| formula | system | functional | computed minimum direct energy gap [eV] | experiment |
|---|---|---|---|---|
| tetragonal ZrO2 | under biaxial strain of -2% in the (001) plane | HSE06@PBE | 6.298 | ZrO2 (tetragonal, P42/nmc): smallest direct gap 5.87 eV (film, nanostructure, 5 nm layers in Al2O3 nanolaminate, Al2O3 absorption subtracted, optical transmission and reflection) |